[r²SCAN] Li5 O5 Re1 (C2/m, monoclinic): m_e* (DOS) = 1.7 m₀, conduction band effective density of states N_c at 300 K = 5.5e+19 cm^-3, energy offset of the next same-spin conduction band = 0.79 eV, effective mass of holes = 3.9 m₀, hole density-of-states effective mass = 10 m₀, valence-band effective DOS at 300 K = 8.4e+20 cm^-3
[r²SCAN] silicon(IV) oxide (SiO2) (C222, orthorhombic): m_e* (DOS) = 0.62 m₀, conduction band effective density of states N_c at 300 K = 1.2e+19 cm^-3, energy separation to the next conduction band = 0.66 eV, effective mass of holes = 49 m₀, hole density-of-states effective mass = 17 m₀, valence-band effective DOS at 300 K = 1.7e+21 cm^-3
[r²SCAN+rVV10] Br6 Li2 Pd1 (P-31m, trigonal): m_e* (DOS) = 8.7 m₀, conduction band effective density of states N_c at 300 K = 6.5e+20 cm^-3, energy separation to the next conduction band = 0.00 eV, effective mass of holes = 3.2 m₀, hole density-of-states effective mass = 7.2 m₀, valence-band effective DOS at 300 K = 4.8e+20 cm^-3
[r²SCAN] Ca1 Cu6 La4 S10 (P-1, triclinic): m_e* (DOS) = 2.5 m₀, conduction band effective density of states N_c at 300 K = 1e+20 cm^-3, energy separation to the next conduction band = 0.04 eV, effective mass of holes = 0.99 m₀, hole density-of-states effective mass = 1.1 m₀, valence-band effective DOS at 300 K = 2.9e+19 cm^-3
[r²SCAN+U+rVV10] Cl6 Mn1 Rb1 Rh1 (P312, trigonal): m_e* (DOS) = 13 m₀, conduction band effective density of states N_c at 300 K = 1.2e+21 cm^-3, energy offset of the next same-spin conduction band = 0.01 eV, E_CBM(opposite spin) − E_CBM = 0.00 eV, effective mass of holes = 13 m₀, hole density-of-states effective mass = 10 m₀
[r²SCAN] RbAgCeF6 (P312): m_e* (DOS) = 49 m₀, conduction band effective density of states N_c at 300 K = 8.6e+21 cm^-3, energy separation to the next conduction band = 0.24 eV, hole density-of-states effective mass = 45 m₀, valence-band effective DOS at 300 K = 7.6e+21 cm^-3, energy separation between the two highest valence bands = 0.00 eV
[r²SCAN] Er2 Li3 Sc1 Se6 (C2/m, monoclinic): m_e* (DOS) = 1.2 m₀, conduction band effective density of states N_c at 300 K = 3.3e+19 cm^-3, energy separation to the next conduction band = 0.42 eV, effective mass of holes = 0.81 m₀, hole density-of-states effective mass = 2.6 m₀, valence-band effective DOS at 300 K = 1e+20 cm^-3
[r²SCAN] Cu3P11 (Cm): m_e* (DOS) = 2.1 m₀, conduction band effective density of states N_c at 300 K = 7.8e+19 cm^-3, energy separation to the next conduction band = 0.24 eV, effective mass of holes = 0.49 m₀, hole density-of-states effective mass = 0.75 m₀, valence-band effective DOS at 300 K = 1.6e+19 cm^-3
[r²SCAN+rVV10] Pu1 S6 Sb2 Tl3 (P-1, triclinic): m_e* (DOS) = 0.43 m₀, conduction band effective density of states N_c at 300 K = 7.1e+18 cm^-3, energy offset of the next same-spin conduction band = 0.14 eV, hole density-of-states effective mass = 17 m₀, valence-band effective DOS at 300 K = 1.8e+21 cm^-3, VB1–VB2 splitting in the spin channel of the VBM = 0.16 eV
[r²SCAN] ordered K0.25Na0.75F (Cmmm, orthorhombic): m_e* (DOS) = 0.57 m₀, conduction band effective density of states N_c at 300 K = 1.1e+19 cm^-3, energy separation to the next conduction band = 3.22 eV, effective mass of holes = 6.0 m₀, hole density-of-states effective mass = 9.0 m₀, valence-band effective DOS at 300 K = 6.8e+20 cm^-3
[r²SCAN+rVV10] Rb1 S1 Se2 Sn1 (P-1, triclinic): m_e* (DOS) = 0.67 m₀, conduction band effective density of states N_c at 300 K = 1.4e+19 cm^-3, energy separation to the next conduction band = 0.90 eV, effective mass of holes = 1.4 m₀, hole density-of-states effective mass = 1.9 m₀, valence-band effective DOS at 300 K = 6.4e+19 cm^-3
[r²SCAN+rVV10] Ba3Ag2Te4 (C2/m): m_e* (DOS) = 0.71 m₀, conduction band effective density of states N_c at 300 K = 1.5e+19 cm^-3, energy separation to the next conduction band = 0.36 eV, effective mass of holes = 0.74 m₀, hole density-of-states effective mass = 1.4 m₀, valence-band effective DOS at 300 K = 4.2e+19 cm^-3
[r²SCAN+U] Ag1 Fe1 O7 V2 (P-1, triclinic): m_e* (DOS) = 6.3 m₀, conduction band effective density of states N_c at 300 K = 4e+20 cm^-3, energy offset of the next same-spin conduction band = 0.00 eV, effective mass of holes = 4.1 m₀, hole density-of-states effective mass = 6.7 m₀, valence-band effective DOS at 300 K = 4.3e+20 cm^-3
[r²SCAN+U+rVV10] K2PbMnBr6 (R-3): m_e* (DOS) = 2.1 m₀, conduction band effective density of states N_c at 300 K = 7.6e+19 cm^-3, energy offset of the next same-spin conduction band = 0.17 eV, effective mass of holes = 2.6 m₀, hole density-of-states effective mass = 3.1 m₀, valence-band effective DOS at 300 K = 1.3e+20 cm^-3
[r²SCAN+rVV10] SrCaTe2 (P63/mmc): m_e* (DOS) = 1.0 m₀, conduction band effective density of states N_c at 300 K = 2.7e+19 cm^-3, energy separation to the next conduction band = 0.60 eV, effective mass of holes = 0.45 m₀, hole density-of-states effective mass = 1.1 m₀, valence-band effective DOS at 300 K = 2.8e+19 cm^-3
[r²SCAN+rVV10] At2 Pb1 (P63mc, hexagonal): m_e* (DOS) = 0.26 m₀, conduction band effective density of states N_c at 300 K = 3.3e+18 cm^-3, energy separation to the next conduction band = 0.33 eV, effective mass of holes = 0.69 m₀, hole density-of-states effective mass = 0.65 m₀, valence-band effective DOS at 300 K = 1.3e+19 cm^-3
[r²SCAN+rVV10] C14H13AgN2O10 (P-1, triclinic): m_e* (DOS) = 9.0 m₀, conduction band effective density of states N_c at 300 K = 6.8e+20 cm^-3, energy separation to the next conduction band = 0.05 eV, hole density-of-states effective mass = 18 m₀, valence-band effective DOS at 300 K = 2e+21 cm^-3, energy separation between the two highest valence bands = 0.00 eV
[r²SCAN+U] K3 Nb2 O9 U1 (P-3m1, trigonal): m_e* (DOS) = 2.1 m₀, conduction band effective density of states N_c at 300 K = 7.9e+19 cm^-3, energy offset of the next same-spin conduction band = 0.00 eV, E_CBM(opposite spin) − E_CBM = 0.04 eV, hole density-of-states effective mass = 27 m₀, valence-band effective DOS at 300 K = 3.5e+21 cm^-3
[r²SCAN] H4 K2 Na1 Rb1 (Cmcm, orthorhombic): m_e* (DOS) = 1.7 m₀, conduction band effective density of states N_c at 300 K = 5.4e+19 cm^-3, energy separation to the next conduction band = 0.45 eV, effective mass of holes = 5.4 m₀, hole density-of-states effective mass = 7.1 m₀, valence-band effective DOS at 300 K = 4.8e+20 cm^-3
[r²SCAN+U] CsVMo2O8 (P-3m1): m_e* (DOS) = 12 m₀, conduction band effective density of states N_c at 300 K = 1.1e+21 cm^-3, energy offset of the next same-spin conduction band = 0.75 eV, effective mass of holes = 5.9 m₀, hole density-of-states effective mass = 10 m₀, valence-band effective DOS at 300 K = 8e+20 cm^-3
[r²SCAN+rVV10] Cl6 Ta1 Tl2 (C2/m, monoclinic): m_e* (DOS) = 3.5 m₀, conduction band effective density of states N_c at 300 K = 1.6e+20 cm^-3, energy offset of the next same-spin conduction band = 0.02 eV, effective mass of holes = 7.4 m₀, hole density-of-states effective mass = 8.0 m₀, valence-band effective DOS at 300 K = 5.7e+20 cm^-3
[r²SCAN+rVV10] Fe(C4H4N8)(SCN)2·2H2O (P-1): m_e* (DOS) = 5.9 m₀, conduction band effective density of states N_c at 300 K = 3.6e+20 cm^-3, energy separation to the next conduction band = 1.96 eV, effective mass of holes = 5.8 m₀, hole density-of-states effective mass = 9.7 m₀, valence-band effective DOS at 300 K = 7.6e+20 cm^-3
[r²SCAN] Cd2 F9 Rb3 Sn1 (P-3m1, trigonal): m_e* (DOS) = 0.51 m₀, conduction band effective density of states N_c at 300 K = 9.1e+18 cm^-3, energy separation to the next conduction band = 1.82 eV, effective mass of holes = 1.6 m₀, hole density-of-states effective mass = 2.5 m₀, valence-band effective DOS at 300 K = 9.9e+19 cm^-3
[r²SCAN+rVV10] RbMgZnCl5 (C2/c): m_e* (DOS) = 0.43 m₀, conduction band effective density of states N_c at 300 K = 7e+18 cm^-3, energy separation to the next conduction band = 0.78 eV, effective mass of holes = 4.6 m₀, hole density-of-states effective mass = 8.1 m₀, valence-band effective DOS at 300 K = 5.8e+20 cm^-3